First-principles data

We ran LDA on SnSiO4 (P6_3) (remark: doubtful: it includes the strain energy of another functional's geometry) and found that its formation energy from the elements is -2.25 eV per atom. We ran PET-OMAD-S (machine-learned potential) on AlNiPtCo2Si (I2_12_12_1) (-1.5% (100) biaxial strain, out-of-plane dimension fixed) (remark: without LO-TO splitting) and found that its highest Γ-point phonon frequency is 460 cm-1. We ran PET-OMat-S (machine-learned potential) on MoW5N6 (P3m1) and found that its cell volume per atom is 11.9 Å3/atom. We ran r²SCAN on Ir6Zn3ZrAl2 (Immm) and found that its cell volume per atom is 14.2 Å3/atom. We ran HSE06 on GaInLi2Ag4 (P4/mmm) and found that its formation energy from the elements is -0.23 eV per atom. When Ga2S5 (I4/m) is calculated with PET-MAD-S 1.6+D3(BJ) (machine-learned potential), the G_Hill is 31.79 GPa, the aggregate Young's modulus Y (VRH) is 73.63 GPa, the second-order elastic constant C11 is 80.10 GPa, the second-order elastic constant C12 is -6.73 GPa, the second-order elastic constant C13 is 18.33 GPa and the second-order elastic constant C33 is 121.1 GPa. We ran r²SCAN on GaAl2Zr6C3 (C2/m) ((001) plane strained biaxially by -2%) and found that its near-Fermi-level density of states (DOS, window half-width ≈ 0.4 eV) is 0.370 states/eV per atom, its energy difference ΔE with respect to the unstrained lattice is 13.17 meV/atom and its mean in-plane normal stress in the tension-positive convention is -6.244 GPa. We ran LDA on LiYOSe (R3m) and found that its softest optical mode frequency at q = 0 (negative if unstable) is 126.7 cm-1, its average electronic part of the relative permittivity is 5.769, its orientationally averaged refractive index in the long-wavelength limit is 2.402 and its optical anisotropy Δn (ne − no) is -0.155. We ran r²SCAN on CuAgHgSnS4 (I-4) (+2.25% biaxial strain in the (001) plane, other dimensions held) (remark: without LO-TO splitting) and found that its highest Γ-point phonon frequency is 313 cm-1. When GeSbTe3 (R3m) (under uniaxial strain of -2.4% in the [1-100] direction, other dimensions fixed) is calculated with r2SCAN+rVV10 (remark: without LO-TO splitting), the highest Γ-point phonon frequency is 197 cm-1. When AlCu (P6/mmm) is calculated with PBEsol, the near-Fermi-level density of states (DOS, window half-width ≈ 0.2 eV) is 0.283 states/eV per atom. When Hg3K3Rb3Te2Se (Imm2) is calculated with PBEsol+D3 (remark: doubtful), the mh* (harmonic average over directions) is 0.631 m_0.